At the DFT-r2SCAN level, Ag<sub>20</sub>Au<sub>15</sub>Sn (Pmm2) (element: Sn) shows a site-to-site spread in ¹¹⁹Sn isomer shift (δ<sub>max</sub> − δ<sub>min</sub>) of 0.00 mm/s and a ¹¹⁹Sn quadrupole splitting of 0.12 mm/s.